Simulation summary

Formula & Case & Functional & Remark & Energy relative to the adsorbed state F* [eV] \\
\hline
subsurface interstitial F under the Ni-terminated δ-Ni2Si(100) surface & axes b < a < c, 1.9 F atoms/nm², most stable site up to 2.15 Å deep & rev-vdW-DF2 & this method missed its lab check on pure metals & 3.30 \\
F at a subsurface interstitial site of the N-terminated ε-phase TaN(10$\bar{1}$1) surface & the most weakly bound atom of an adsorbed layer of 9.5 F atoms/nm² (8 per cell), with the others left on the surface, most stable site up to 2.15 Å deep & rev-vdW-DF2 & this method missed its lab check on pure metals; metastable, as a structure with another adatom moved lies lower & 2.83 \\
subsurface interstitial F under the stepped Rh(211) surface & the most weakly bound atom of an adsorbed layer of 5.6 F atoms/nm² (4 per cell), with the others left on the surface, most stable site up to 2.15 Å deep & BEEF-vdW on rescaled rev-vdW-DF2 geometries & the same calculation in rev-vdW-DF2 missed its lab check on pure metals; metastable, as a structure with a displaced host atom lies lower & 4.13 \\